1. YNiGe2 (space group Cmcm, orthorhombic): r2SCAN density 6.91 g/cm³, energy above competing phases -16 meV/atom, cohesive energy 4.88 eV/atom, states at Fermi level 0.40 per eV per atom
2. BeUO4 (space group Cmcm): r2SCAN density 7.02 g/cm³, energy above competing phases 78 meV/atom, cohesive energy 6.51 eV/atom
3. Li2MgGe (space group Fm-3m, cubic): r2SCAN density 2.94 g/cm³, energy above competing phases 86 meV/atom, cohesive energy 2.48 eV/atom, states at Fermi level 0.17 per eV per atom
4. ZrRuTe (space group F-43m): r2SCAN density 8.53 g/cm³, energy above competing phases -53 meV/atom, cohesive energy 5.58 eV/atom
5. LiTh3AsO5 (space group P4/nmm): r2SCAN density 8.99 g/cm³, energy above competing phases 1 meV/atom, cohesive energy 7.11 eV/atom
6. cubic perovskite CsCaBr3: r2SCAN density 3.68 g/cm³, energy above competing phases -16 meV/atom, cohesive energy 3.61 eV/atom; vs measured: CsCaBr3 (Pm-3m): density 3.72 g/cm³ (Eu2+-doped)
7. Ag2HgSI2 (space group Cmc21): r2SCAN+rVV10 density 6.34 g/cm³, energy above competing phases 5 meV/atom, cohesive energy 2.44 eV/atom; vs measured: Ag2HgSI2 (orthorhombic): density 6.35 g/cm³ (X-ray density)
8. InGaI2 (space group Amm2, orthorhombic): r2SCAN+rVV10 density 5.40 g/cm³, energy above competing phases 63 meV/atom, cohesive energy 2.55 eV/atom
9. FrGeCl3 (space group Cmc2_1, orthorhombic): r2SCAN+rVV10 density 4.25 g/cm³, energy above competing phases -43 meV/atom
10. CsInSi2S6 (space group I4/mcm, tetragonal): r2SCAN+rVV10 density 2.62 g/cm³, energy above competing phases 405 meV/atom, cohesive energy 3.71 eV/atom
11. zvyagintsevite (Pd3Pb): r2SCAN density 12.95 g/cm³, cohesive energy 4.10 eV/atom, states at Fermi level 0.175 per eV per atom; vs measured: density 13.32 g/cm³ (zvyagintsevite)
12. W3SiP2 (space group P-6m2, hexagonal), no spin: r2SCAN density 12.15 g/cm³, cohesive energy 6.21 eV/atom, states at Fermi level 0.442 per eV per atom
13. Ca3Ti2ON4 (space group Immm, orthorhombic), no spin: r2SCAN+rVV10 density 3.51 g/cm³, cohesive energy 5.83 eV/atom
14. BaLaIn2 (space group Imm2, orthorhombic): r2SCAN density 6.27 g/cm³, energy above competing phases 43 meV/atom, cohesive energy 3.26 eV/atom, states at Fermi level 0.42 per eV per atom
15. Cs2AuScI6 (space group P4/mmm, tetragonal): rev-vdW-DF2 density 5.20 g/cm³
16. CsAgCdTe2 (space group P21/c): r2SCAN+rVV10 density 6.08 g/cm³, energy above competing phases 25 meV/atom, cohesive energy 2.76 eV/atom
17. Sr3Hf3O6(BO3)2 (space group P-62m, hexagonal): r2SCAN density 6.21 g/cm³, energy above competing phases 37 meV/atom, cohesive energy 6.94 eV/atom
18. antifluorite K2Te: r2SCAN+rVV10 density 2.55 g/cm³, energy above competing phases -159 meV/atom, cohesive energy 2.65 eV/atom; vs measured: density 2.51 g/cm³ (fluorite, X-ray), cohesive energy 2.52 eV per atom (heats of formation)
19. CaGaSn (space group P6_3/mmc, hexagonal): r2SCAN density 4.95 g/cm³, energy above competing phases -21 meV/atom, cohesive energy 3.32 eV/atom, states at Fermi level 0.10 per eV per atom
20. LaGaGeI (space group P-3m1, trigonal): r2SCAN+D4 density 5.69 g/cm³, energy above competing phases 73 meV/atom
21. Cs2S (space group Fm-3m): r2SCAN+rVV10 density 3.76 g/cm³, energy above competing phases 15 meV/atom, cohesive energy 2.81 eV/atom; vs measured: Cs2S (Pnma): density 4.19 g/cm³ (direct density measurement), cohesive energy 188.6 kcal/mol (experimental atomization energy per formula unit)
22. La2ThBe3Si3 (space group P6_3/mcm, hexagonal): r2SCAN density 5.73 g/cm³, energy above competing phases 8 meV/atom, cohesive energy 4.98 eV/atom, states at Fermi level 0.51 per eV per atom
23. GeF2 (space group P2_12_12_1, orthorhombic): r2SCAN density 3.75 g/cm³, energy above competing phases 12 meV/atom, cohesive energy 4.05 eV/atom; vs measured: density 3.64 g/cm³ (orthorhombic, 298 K), cohesive energy 4.19 eV per atom (heats of formation)
24. Ba2CaNiPd (space group C2/m, monoclinic): r2SCAN density 4.79 g/cm³, energy above competing phases 102 meV/atom, cohesive energy 3.21 eV/atom, states at Fermi level 0.60 per eV per atom